Simulation summary

Crystal	Symmetry	Case	Method	Work function [eV]
ZrMn$_2$Ru$_3$ intermetallic	P-3m1, No. 164	(10-11)-oriented surface	r²SCAN	4.00